crystal, space group, system, functional, remark, ²⁹Si A-tensor principal component of least magnitude [MHz], ²⁹Si A-tensor principal component of second-largest magnitude [MHz], largest-magnitude principal component of A(²⁹Si) [MHz]
4H-SiC, #186, "complex of carbon on the silicon site and scandium replacing silicon, 4H polytype, charge 0, spin 1/2, on the hexagonal site of Si and the quasi-cubic site of Si, about Cs symmetry, nucleus: Si with 4 C at 1.84 to 1.88 Å, 1.86 Å from the atom with the most spin, mean of 2 alike", HSE, the isotropic part lacks core polarization, 28.0, 28.9, 30.5
diamond cubic Si, Fd-3m, "Bi on Si's site next to S on Si's site, charge 0, spin 1/2, about Cs symmetry, nucleus: Si with 4 Si at 2.35 to 2.37 Å, 3.73 Å from the atom with the most spin, mean of 2 alike", HSE, probably depends on the cell's size; the isotropic part lacks core polarization, -17.7, -18.9, -21.1
beta-Si₃N₄, -, "silver replacing silicon, charge -1, spin 1, about Cs symmetry, nucleus: Si with 4 N at 1.67 to 1.74 Å, 3.2 Å from the atom with the most spin", HSE, the isotropic part lacks core polarization, 3.75, 6.47, 6.94
Si₂N₂O, #36, "complex of nitrogen on the oxygen site and nitrogen on the oxygen site, charge -1, spin 1/2, about Cs symmetry, nucleus: Si with 4 N at 1.70 to 1.73 Å, 1.7 Å from the atom with the most spin, mean of 2 alike", HSE, this charge is never the stable one; the isotropic part lacks core polarization, 31.6, 33.8, 34.4